{"compound": "Cs₂CaTe₂", "space_group": "Ibam, orthorhombic", "method": "r2SCAN", "ΔHf [eV per atom]": -1.50}
{"compound": "RbAgZrF₆", "space_group": "P312, trigonal", "method": "PBEsol", "cell volume per atom [A^3/atom]": 20.1}
{"compound": "Zr₄AuCu", "space_group": "Cmmm, orthorhombic", "method": "r²SCAN+rVV10", "electronic DOS in a window of about ±0.2 eV centered on the Fermi energy [states/eV per atom]": 0.566}
{"compound": "CaMgIn", "space_group": "I4/mmm, tetragonal", "method": "PET-OMat-S (machine-learned potential)", "lowest Γ-point phonon frequency excluding acoustic modes (imaginary reported as negative) [1/cm]": 64.81}
{"compound": "Zn₂SnSiO₆", "space_group": "R3, rhombohedral", "system": "ε_biax = +3.6% in the (112̄0) plane", "method": "rigid-ion Morse (force field)", "E_strain [meV per atom]": 25.38, "mean in-plane normal stress in the tension-positive convention [GPa]": 9.784}
{"compound": "HfTa₂WO₁₀", "space_group": "P4mm, tetragonal", "method": "r2SCAN", "lowest Γ-point phonon frequency excluding acoustic modes (imaginary reported as negative) [1/cm]": -25.15}
{"compound": "Ti6CoCuRh4", "space_group": "I4/mmm", "method": "PET-OMat-S (machine-learned potential)", "cell volume per atom [A^3/atom]": 14.6}
{"compound": "Cs₂Zn₂SnTe₄", "space_group": "C2/m, monoclinic", "system": "keeping the Cs₂Cd₂SnTe₄ lattice", "method": "DD-RSH-CAM", "calculated minimum direct band gap [eV]": 1.883}
{"compound": "NaLiCdO₂", "space_group": "P3m1, trigonal", "method": "r²SCANh", "calculated minimum direct band gap [eV]": 2.257}
{"compound": "IrN2", "space_group": "P21/c", "system": "+0.75% uniaxial strain along [100]", "method": "B3LYP+SOC", "lowest Γ-point phonon frequency excluding acoustic modes (imaginary reported as negative) [1/cm]": 173.5}
{"compound": "Rb₂CdF₂I₂", "space_group": "I4/mmm, tetragonal", "system": "ε_biax = -1.5% in the (001) plane", "method": "PBEsol", "E_strain [meV per atom]": 2.656, "mean in-plane normal stress in the tension-positive convention [GPa]": -1.045}
{"compound": "ScBa₂TaO₆", "space_group": "Amm2, orthorhombic", "method": "LDA", "remark": "doubtful", "ΔHf [eV per atom]": -3.53}
{"compound": "RhPt₂Sn", "space_group": "P4/mmm, tetragonal", "system": "under uniaxial strain of +2.4% in the [110] direction", "method": "PBEsol", "electronic DOS in a window of about ±0.2 eV centered on the Fermi energy [states/eV per atom]": 0.631, "avg. Fermi velocity vF [10⁵ m/s]": 2.958, "E_strain [meV per atom]": 7.282, "longitudinal stress in uniaxial tension (+) or compression (−) [GPa]": 5.681}
{"compound": "Sr₂Ca₂Zn₂BiAs₃", "space_group": "Cm, monoclinic", "method": "r2SCAN", "remark": "doubtful", "effective mass of electrons [m_e]": 0.14}
{"compound": "Ir₃Sn₂Pb", "space_group": "R32, rhombohedral", "method": "PBEsol", "electronic DOS in a window of about ±0.4 eV centered on the Fermi energy [states/eV per atom]": 0.486, "Voigt–Reuss–Hill shear modulus [GPa]": 57.01, "E_Hill [GPa]": 153.2, "frequency of the highest optical mode at Γ in the computed cell [1/cm]": 194.6, "mixing energy relative to IrSn and IrPb in the P63/mmc structure [meV per atom]": 2.419, "isotropic Poisson ratio (VRH)": 0.343}
{"compound": "ScRuCoIn", "space_group": "F-43m", "method": "r2SCAN", "ΔHf [eV per atom]": -0.23}
{"compound": "Mo3SSe4Te", "space_group": "Cm", "system": "-3.6% biaxial strain in the (100) plane", "method": "PET-OMat-S+D3(BJ) (machine-learned potential)", "lowest Γ-point phonon frequency excluding acoustic modes (imaginary reported as negative) [1/cm]": 83.56}
{"compound": "Co₃AsTe₄", "space_group": "I4̄2m, tetragonal", "method": "PBEsol", "net magnetization [μB/atom]": 0.02}
{"compound": "tritin tetroxide", "space_group": "Pbam, orthorhombic", "method": "PBEsol", "cell volume per atom [A^3/atom]": 15.9}
{"compound": "WIr", "space_group": "Cmmm, orthorhombic", "system": "keeping the VIr lattice", "method": "r²SCAN+SOC", "electronic DOS in a window of about ±0.2 eV centered on the Fermi energy [states/eV per atom]": 0.704, "avg. Fermi velocity vF [10⁵ m/s]": 3.871}
{"compound": "Ta₅Pb", "space_group": "Cmmm, orthorhombic", "method": "PBEsol", "electronic DOS in a window of about ±0.2 eV centered on the Fermi energy [states/eV per atom]": 0.729, "Voigt–Reuss–Hill shear modulus [GPa]": 65.13, "E_Hill [GPa]": 175.2, "isotropic Poisson ratio (VRH)": 0.345, "polycrystalline longitudinal elastic wave velocity vl [km s⁻¹]": 4.062, "polycrystalline transverse sound velocity [km s⁻¹]": 1.975}
{"compound": "Ga₂AlIn₅N₈", "space_group": "P1, triclinic", "method": "r2SCAN", "remark": "doubtful", "orientationally averaged electronic relative permittivity εr,∞": 6.654, "mean long-wavelength refractive index": 2.579}
{"compound": "Zn2BiS", "space_group": "R-3m", "method": "MVS", "electronic DOS in a window of about ±0.2 eV centered on the Fermi energy [states/eV per atom]": 0.221, "avg. Fermi velocity vF [10⁵ m/s]": 9.847}
{"compound": "Bi₄As₂Se₃", "space_group": "P3̄m1, trigonal", "method": "LDA", "lowest Γ-point phonon frequency excluding acoustic modes (imaginary reported as negative) [1/cm]": 26.10}
{"compound": "magnesium germanium phosphide", "space_group": "Pna2₁, orthorhombic", "method": "PBEsol", "static dielectric constant ε0": 11.9}
{"compound": "BaCuGe3", "space_group": "I4mm", "method": "r2SCAN", "electronic DOS in a window of about ±0.4 eV centered on the Fermi energy [states/eV per atom]": 0.229, "frequency of the highest optical mode at Γ in the computed cell [1/cm]": 203.9}
{"compound": "GaAl4N2As3", "space_group": "R3m", "method": "OFR2", "remark": "doubtful: it includes the strain energy of another functional's geometry", "ΔHf [eV per atom]": -0.47}
{"compound": "Rb₂CAs₂", "space_group": "C2/m, monoclinic", "method": "PBEsol", "remark": "doubtful", "harmonic mean of the directional hole effective masses [m_e]": 1.073}
{"compound": "Sn5Ge2Si3", "space_group": "R3m", "system": "at 1 GPa", "method": "PET-MAD-S 1.6 (machine-learned potential)", "remark": "without LO-TO splitting", "highest optical phonon frequency at Γ [1/cm]": 389}
{"compound": "V₄Pt", "space_group": "R3̄m, rhombohedral", "method": "MS1", "cell volume per atom [A^3/atom]": 13.4}
{"compound": "Ga₃AlBP₅", "space_group": "R3m, rhombohedral", "system": "-2.25% strain along the [112̄0] axis, no transverse cell relaxation", "method": "r²SCAN+SOC", "calculated VBM–CBM gap [eV]": 0.95}
{"compound": "CaAg2SnSe4", "space_group": "I-4", "method": "PBEsol", "effective mass of electrons [m_e]": 0.10}